{"compound": "amorphous In-Zn oxide (In:Zn = 5:1)", "system": "O atom (bonded to 2 In and 1 Zn; 2.65 Å from the defect) at an O vacancy holding two H (charge +2; as one H on metal and a hydroxyl; the missing O was bonded to 3 In; nearest metals In at 2.0 Å, In at 2.3 Å, In at 2.7 Å, Zn at 2.8 Å and In at 3.5 Å)", "method": "r²SCAN", "remark": "such values missed their lab check; a learned potential made the glass", "C_Q(¹⁷O) [MHz]": 5.52, "quadrupole asymmetry parameter η": 0.57}
{"compound": "rutile TiO₂", "space_group": "P4₂/mnm", "system": "substitutional mercury impurity at the titanium site, N↑ − N↓ equivalent to 1 μB at q = -1 and 0 μB at q = -2", "method": "r²SCAN", "remark": "one charge is never the lowest (negative U); depends on the cell's size; such barriers missed their lab check, and real ones can be far lower", "E_b,n (classical, CC diagram, q = -1 before capture) [eV]": 0.46}
{"compound": "ZnF₂(110) slab", "system": "reaction Zn* + DME(g) → Zn(DME)* (DME = 1,2-dimethoxyethane) at a top Zn atom (originally bonded to 5 F), cell area 1.65 nm²", "method": "RPBE//r2SCAN+rVV10", "remark": "not checked against measurements", "ΔE_uptake of the ligand [eV]": -0.25}
{"compound": "reaction Rh(hfac)(CO)2* → Rh(CO)2* + hfac* on Rh(111) precovered with 10.2 Si per nm²", "system": "1.57 nm² cell, hfac: hexafluoroacetylacetonate", "method": "rev-vdW-DF2", "breaking Rh-O bond distance at the TS [Å]": 2.39, "magnitude of the imaginary vibrational wavenumber at the saddle point, slab kept rigid [cm^-1]": 60, "q_Bader(ads) at the TS [e]": -2.40, "E_ZPE(TS) − E_ZPE(IS) [eV]": -0.03}
{"compound": "Ta₄N₅", "space_group": "I4/m", "system": "interstitial boron, ground-state configuration, B adjacent to 3 N", "method": "r²SCAN", "shortest B-N interatomic distance [Å]": 1.48, "distance between the B atom and the closest N site of the perfect lattice [Å]": 1.79}
{"compound": "amorphous In-Ga-O with In:Ga = 1:2", "system": "In atom (bonded to 6 O; 2.46 Å from the defect) (the lower in shift of 2 such) at interstitial H (charge +1; as a hydroxyl; nearest metals In at 2.5 Å, In at 2.5 Å, In at 2.7 Å, Ga at 2.7 Å and Ga at 2.7 Å)", "method": "r²SCAN", "remark": "not checked against measurements; a learned potential made the glass; without the cell's charged background, about 0.2 eV higher per unit of positive charge; with the core hole its sign may differ", "In 1s BE shift (initial state only) vs. mean In BE of the defect-free film [eV]": 0.10, "In 1s BE shift (initial state only, same atom, defective minus pristine) [eV]": 0.12}
{"compound": "YAG (Y3Al5O12)", "space_group": "Ia-3d", "system": "Pd on Al's site, on the 16a site with 6 O neighbours at a mean 1.92 Å, with the pure elements as reservoirs", "method": "HSE", "remark": "a hybrid suits this metal reservoir poorly; not checked against measurements", "E_f(q = -3, E_F = E_VBM) [eV]": 21.96}
{"compound": "one Br atom on free-standing graphene with a divacancy whose 4 rim atoms each carry one H", "system": "at the point of landing", "method": "r2SCAN+rVV10", "highest harmonic vibrational frequency of the guest (sheet fixed) [cm^-1]": 133}
{"compound": "hexagonal La2O3", "space_group": "P-3m1", "system": "Sr on La's site next to a vacancy of O, charge 0, spin 1/2, on the O site with 6 La at a mean 2.73 Å, about Cs symmetry, nucleus: La with 6 O at 2.30 to 2.76 Å, 3.93 Å from the atom with the most spin, mean of 2 alike", "method": "HSE", "site spin magnetisation (Voronoi-cell integration) [electrons]": 0.129, "PAW-sphere s spin population of the atom [electrons]": 0.003, "p contribution to the site's PAW-sphere spin magnetisation [electrons]": 0.009, "d contribution to the site's PAW-sphere spin magnetisation [electrons]": 0.015, "f-orbital spin population in the atom's PAW sphere [electrons]": 0.005}
{"compound": "gaseous WO2Me", "system": "name: methyldioxotungsten", "method": "binary-encounter-Bethe (BEB) theory on G0W0 levels//ωB97X-D3(BJ)", "remark": "not checked against measurements", "maximum total electron-impact ionization cross section [Å²]": 11.1, "electron energy at the ionization cross section maximum [eV]": 82}
{"compound": "clean Ni(111)", "system": "ordered monolayer of C6H6O (R-OH → RO* + ½ H2, R = phenyl), 3.85 molecules/nm², 2 per cell", "method": "optB88-vdW on rev-vdW-DF2 geometries", "remark": "this kind of calculation missed its lab check; such changes were mostly too negative; noisy by about 0.05 eV; a ring has leant over, and binds through its carbons", "work function change upon coating [eV]": -1.40}
{"compound": "a-GeSe₂", "system": "reaction Ge-Se + HF → Ge-F + H-Se of one molecule with one Ge-Se bond, one representative site, d(Ge–Se) = 2.38 Å, ∠Ge–Se–Ge = 80°, attacked Ge bound to 4 Se, leaving Se to 2 Ge", "method": "transition-state theory on r2SCAN+rVV10", "remark": "not checked against measurements; a learned potential made the glass; no tunnelling or back reaction", "log10 of the pre-exponential factor in s⁻¹ at 25 °C, including the zero-point contribution": 14.0, "common logarithm of the rate constant in s⁻¹ at T = 400 °C, given a molecule neighboring the bond": 3.2, "log10 of the number of reactions per bond per second at 400 °C when equilibrated with the gas at 1 bar": -0.5, "log10 of the pre-exponential factor in s⁻¹ at 400 °C, including the zero-point contribution": 12.9, "common logarithm of the rate constant in s⁻¹ at T = 900 °C, given a molecule neighboring the bond": 7.0, "log10 of the number of reactions per bond per second at 900 °C when equilibrated with the gas at 1 bar": 2.4}